{"formula": "Sm4AsS3", "sg": "C2/m", "xc": "r2SCAN meta-GGA", "remark": "4f moments left out", "magnetic moment [μB per atom]": 0.00}
{"formula": "ZrCoPd2", "sg": "Pbcm", "xc": "r2SCAN meta-GGA", "ρ [g/cm^3]": 9.91, "formation energy with respect to competing phases [meV atom⁻¹]": 88, "cohesive energy of the solid [eV per atom]": 5.20, "DOS at EF [per eV per atom]": 0.50}
{"formula": "CuCo2O4", "sg": "I41/amd", "xc": "HSE06 hybrid DFT", "calculated lowest direct bandgap [eV]": 2.77, "ρ [g/cm^3]": 6.36, "formation energy with respect to competing phases [meV atom⁻¹]": 20, "experiment": "CuCo2O4 (spinel, Fd-3m): optical gap 1.38 eV (powder, direct transition, 32 nm crystallites, diffuse reflectance)"}
{"formula": "Fe2Co", "sg": "P4/mmm", "xc": "r2SCAN meta-GGA", "heat of formation [eV per atom]": -0.17}